MACE-MPA-0 (machine-learned potential) predicts that the (100) facet of ordered Ta0.5Nb0.5P in Imm2 (6.6 Å film) has a surface energy of 2.10 J/m².

r2SCAN predicts that the (0001) facet of HfNi3 in P6_3/mmc (12.9 Å film) (remark: doubtful: it includes the strain energy of another functional's geometry) has a surface energy of 2.26 J/m².

r2SCAN gives the (010) facet of PbSnS2 in Amm2 (10.2 Å film) a surface energy of 0.37 J/m².

Buckingham (force field) gives the (001) surface of TiO2 in Pnma (4.5 Å film) a surface energy of 0.73 J/m². As measured, TiO2 (rutile, P42/mnm) has a mean surface energy of 2.2 J/m² (surface enthalpy).

LAK predicts that the (010) facet of α-plumbous fluoride (3.9 Å film) (remark: doubtful: it includes the strain energy of another functional's geometry) has a surface energy of 0.33 J/m².

LDA gives the (0001) facet of magnesium metagermanate ilmenite (9.2 Å film) (remark: doubtful: it includes the strain energy of another functional's geometry) a surface energy of 1.29 J/m².

PBEsol gives the (110) surface of Ta4SeS in P4mm (7.1 Å film) a surface energy of 1.65 J/m².

r2SCAN predicts that the (001) surface of GaTa4Se8 in F-43m (5.2 Å film) (remark: doubtful: it includes the strain energy of another functional's geometry) has a surface energy of 0.35 J/m².

LDA gives the (010) facet of CoPtGeSi in Pmc2_1 (18.1 Å film) (remark: doubtful: it includes the strain energy of another functional's geometry) a surface energy of 2.11 J/m².

PET-OMat-S (machine-learned potential) gives the (110) facet of zinc-blende aluminium nitride (18.5 Å film) a surface energy of 2.30 J/m².

PET-OMAD-S (machine-learned potential) predicts that the (0001) surface of hcp K in P63/mmc (3.9 Å film) has a surface energy of 0.09 J/m². Experimentally, K (bcc, Im-3m) has a mean surface energy of 0.149 J/m².

SevenNet-0 (machine-learned potential) predicts that the (10-10) facet of ordered Li3Sb0.5As0.5 in R-3m (6.5 Å film) has a surface energy of 0.53 J/m².

LDA gives the (010) surface of marcasite-type OsP2 in Pnnm (17.7 Å film) (remark: doubtful: it includes the strain energy of another functional's geometry) a surface energy of 2.29 J/m².

vdW-DF2 predicts that the (001) facet of Ni3Al4 in C2/m (9.0 Å film) (remark: doubtful: it includes the strain energy of another functional's geometry) has a surface energy of 1.10 J/m².

LDA predicts that the (100) surface of MnPBr in Pca21 (11.7 Å film) (remark: not the ground state; doubtful: it includes the strain energy of another functional's geometry) has a surface energy of 0.46 J/m².

PBEsol predicts that the (110) surface of TiSnSe4 in Imma (5.2 Å film) has a surface energy of 0.31 J/m².

PET-OMat-S (machine-learned potential) gives the (001) facet of C54 titanium disilicide (8.5 Å film) a surface energy of 1.70 J/m².

SevenNet-0 (machine-learned potential) predicts that the (010) facet of FeB-type YNi (8.1 Å film) has a surface energy of 1.07 J/m².

PET-MAD-S 1.6 (machine-learned potential) gives the (110) facet of hawleyite (cadmium monosulfide) (8.2 Å film) a surface energy of 0.45 J/m².

revPBE gives the (110) facet of beryllium telluride (BeTe) in F-43m (13.9 Å film) a surface energy of 0.41 J/m².

PET-OMAD-S (machine-learned potential) gives the (10-10) surface of wurtzite MgTe in P63mc (4.0 Å film) a surface energy of 0.29 J/m².

r2SCAN predicts that the (110) facet of Ba2CaMoO6 in Fm-3m (11.8 Å film) has a surface energy of 1.00 J/m².

PBE+D3(BJ) gives the (010) facet of GaAlB2N4 in Cm (4.2 Å film) (remark: doubtful: it includes the strain energy of another functional's geometry) a surface energy of 1.79 J/m².

PET-MAD-S 1.6 (machine-learned potential) predicts that the (100) facet of Ti2Mo3 in C2/m (6.3 Å film) has a surface energy of 2.65 J/m².